formula & space group & case & method & remark & result \\
\hline
a-InZnO (In:Zn = 1:1) & - & In atom (neighbours O at 2.02, 2.12, 2.13, 2.17 and 2.23 Å; nearest metal In at 3.22 Å; 2.8 Å from the defect) at interstitial H (charge +1; as a hydroxyl; nearest metals In at 2.6 Å, In at 2.6 Å, In at 2.7 Å, In at 2.8 Å and In at 2.8 Å) & LAK ΔSCF on r2SCAN geometries & not checked against measurements; a learned potential made the glass; includes a lasting rearrangement of the glass; without the cell's charged background, about 0.2 eV higher per unit of positive charge & In 3d core-level shift (CLS) from the mean In binding energy in the pristine film 0.25 eV \\
gas-phase dissociative electron attachment e⁻ + MoO2Me → Mo(O)Me⁻ + O & - & - & CCSD(T)//ωB97X-D3(BJ) & not checked against measurements; some of this molecule's thresholds have a large triples correction; a ground state's spin is unsure & 0 K thermochemical limit for the reaction 5.49 eV \\
β-silicon nitride & P6$_3$/m & titanium atom occupying a silicon lattice site (Ti$_{\mathrm{Si}}$), net spin 1 μB at charge -1 and 2 μB at charge -2 & r²SCAN & such energies were too low in their lab check & vertical electron photoionization energy of the defect in charge state -2 0.98 eV; vertical emission energy for radiative hole capture at charge state -2 4.01 eV \\
N on O's site in amorphous InGaZnO4 & - & at an O site originally bonded to In at 2.06 Å, Zn at 2.16 Å, In at 2.21 Å, In at 2.24 Å, Fermi level at the conduction band minimum, against ½N2 and ½O2 & HSE06 & a learned potential made the glass; not checked against measurements, and a related check on crystals missed; a single hole may be bound too weakly; one site in one model & energy required to form the defect in charge state 0 4.81 eV \\
otherwise bare Si(001)-2×1 & - & band of the bend of SiH bonded to three Si (2 modes per cell) at the reacting site before the step H* + Cl* → HCl(g) (at neighbouring atoms of two dimers in one row (Si-H and Ge-Cl)), 2.4 nm² cell & r2SCAN+rVV10 & - & harmonic wavenumber of the lowest mode in the band 591 1/cm; upper end of the band's harmonic frequency range 609 1/cm \\
(0001)-oriented α-Al$_2$O$_3$ with its surface hydroxylated to 15.3 bridging OH per nm² & - & surface O atom (bonded to H and 2 Al, and to Zn of the adsorbate; donating 2 H bonds to O; level with the adsorbate-free surface's top heavy atom) beside intact adsorbed ZnMe2, coverage 0.73 per nm² & PBEsol ΔSCF on r2SCAN+rVV10 geometries & its lab check passed, but had no case like this & O 1s core-electron binding energy (CEBE) from the adsorbate-free substrate's vacuum level on a scale anchored to one measured line 535.80 eV; ΔBE(O 1s) vs. the substrate peak 1.46 eV \\
Cs_i in amorphous Si$_3$N$_4$ & - & charge +1, mean over cells & r²SCAN & a learned potential made the glass & Bader atomic charge of Cs at the TS of the hop 0.70 e; net spin moment at the transition state of migration 0 μ_B; NN distance of Cs (migration transition state, TS) 2.54 Å; E$_{strain}$ of the glass (transition state of migration) 6.42 eV \\
tetragonal copper dialuminide & I4/mcm & copper self-interstitial (Cu$_{\mathrm{i}}$) & RPBE & the same calculation in r2SCAN missed its lab check on diffusion in compounds & basal-plane migration energy 1.09 eV; E$_a$ for diffusion in the a–b plane, formation energy included, stoichiometric material at 300 °C 2.10 eV; E$_m$ along c 0.58 eV; activation energy for diffusion along c (formation + migration), stoichiometric crystal at 300 °C 1.59 eV \\